When the gas-phase dissociation ZnMe(nPr)⁺ → ZnMe⁺ + nPr is calculated with ωB97M-V//ωB97X-D3(BJ) (remark: not checked against measurements), the D(0 K) is 1.77 eV.
When the gas-phase dissociation Mo(MeCp)(CO)2⁻ → Mo(CO)2 + MeCp⁻ is calculated with ωB97M-V//ωB97X-D3(BJ) (remark: not checked against measurements; a ground state's spin is unsure), the D(0 K) is 4.28 eV.
We ran ωB97M-V//ωB97X-D3(BJ) on the gas-phase dissociation MoO(NH2)2⁺ → MoO(NH2) + NH2⁺ (remark: not checked against measurements) and found that its D(0 K) is 7.67 eV.
We ran ωB97M-V//ωB97X-D3(BJ) on loss of OH from gas-phase Zr(OH)4⁺ to form Zr(OH)3⁺ (remark: not checked against measurements) and found that its D(0 K) is 1.37 eV.
We ran ωB97M-V//ωB97X-D3(BJ) on the CH + O⁺ dissociation channel of isolated HCO⁺ (remark: not checked against measurements; unsure, as CCSD(T) disagrees) and found that its D(0 K) is 13.88 eV.
When the gas-phase dissociation VCl3(SMe)⁺ → VCl2(SMe) + Cl⁺ is calculated with ωB97M-V//ωB97X-D3(BJ) (remark: not checked against measurements), the D(0 K) is 7.18 eV.
We ran ωB97M-V//ωB97X-D3(BJ) on loss of neutral CO from Fe(CO)5⁻ to form Fe(CO)4⁻ in the gas phase (remark: not checked against measurements; the double hybrid and the other functionals disagree) and found that its D(0 K) is -0.01 eV.
When the reaction TeBr⁺(g) → Te(g) + Br⁺(g) is calculated with ωB97M-V//ωB97X-D3(BJ) (remark: not checked against measurements), the D(0 K) is 5.13 eV.
When the gas-phase dissociation CrBr4⁺ → CrBr3 + Br⁺ is calculated with ωB97M-V//ωB97X-D3(BJ) (remark: not checked against measurements; unsure, as CCSD(T) disagrees; a ground state's spin is unsure), the D(0 K) is 3.23 eV.
When the gas-phase dissociation TeH(iPr)⁻ (in loosely held pieces) → TeH⁻ + iPr is calculated with ωB97M-V//ωB97X-D3(BJ) (remark: not checked against measurements), the D(0 K) is 0.17 eV.
When the gas-phase dissociation NEt⁺ (rearranged) → H2CN⁺ (rearranged) + CH3 (parent molecule: ethylnitrene) is calculated with ωB97M-V//ωB97X-D3(BJ) (remark: not checked against measurements), the D(0 K) is 1.48 eV.
We ran ωB97M-V//ωB97X-D3(BJ) on the gas-phase dissociation CF3OCF=CF2⁺ → CF3OCFCF⁺ + F (parent molecule: perfluoro(methyl vinyl ether)) (remark: not checked against measurements; a ground state's spin is unsure) and found that its D(0 K) is 5.54 eV.
When gas-phase elimination of an atomic iodine anion from SiOI2⁻ to leave SiOI is calculated with ωB97M-V//ωB97X-D3(BJ) (remark: not checked against measurements), the D(0 K) is 1.86 eV.
When the gas-phase dissociation HfCl4(AsH3)⁺ → HfCl4 + AsH3⁺ is calculated with ωB97M-V//ωB97X-D3(BJ) (remark: not checked against measurements), the D(0 K) is 0.43 eV.
We ran ωB97M-V//ωB97X-D3(BJ) on the gas-phase dissociation RhCp(CO)(PH3)⁻ → RhCp(CO)⁻ + PH3 (remark: not checked against measurements) and found that its D(0 K) is 0.63 eV.
When the gas-phase dissociation SnCl3(NiPr2)⁺ → SnCl3 + NiPr2⁺ (rearranged) is calculated with ωB97M-V//ωB97X-D3(BJ) (remark: not checked against measurements; the ion is at best metastable), the D(0 K) is -0.32 eV.
When the gas-phase dissociation SnF3Br⁻ → SnF3 + Br⁻ is calculated with ωB97M-V//ωB97X-D3(BJ) (remark: not checked against measurements), the D(0 K) is 2.32 eV.
When the gas-phase dissociation Mo(iPrCp)H⁻ → MoH + iPrCp⁻ is calculated with ωB97M-V//ωB97X-D3(BJ) (remark: not checked against measurements; a ground state's spin is unsure), the D(0 K) is 2.24 eV.
When the gas-phase dissociation InH2(OEt)⁻ → InH2 + OEt⁻ is calculated with ωB97M-V//ωB97X-D3(BJ) (remark: not checked against measurements), the D(0 K) is 2.43 eV.
We ran ωB97M-V//ωB97X-D3(BJ) on the reaction CuS⁺(g) → Cu(g) + S⁺(g) (remark: not checked against measurements) and found that its D(0 K) is 4.76 eV.
We ran ωB97M-V//ωB97X-D3(BJ) on loss of NH2 from gas-phase Sn(NH2)4⁺ to form Sn(NH2)3⁺ (remark: not checked against measurements; a structure keeps a stray imaginary mode) and found that its D(0 K) is 1.28 eV.
When the gas-phase dissociation GaMe(NH2)⁻ → Ga(NH2) + CH3⁻ is calculated with ωB97M-V//ωB97X-D3(BJ) (remark: not checked against measurements), the D(0 K) is 2.18 eV.
We ran ωB97M-V//ωB97X-D3(BJ) on the gas-phase dissociation TaO2(OH)⁺ → TaO2 + OH⁺ (remark: not checked against measurements) and found that its D(0 K) is 8.06 eV.
We ran ωB97M-V//ωB97X-D3(BJ) on the gas-phase dissociation AlH2Et⁺ → AlH2⁺ + C2H5 (remark: not checked against measurements) and found that its D(0 K) is 1.40 eV.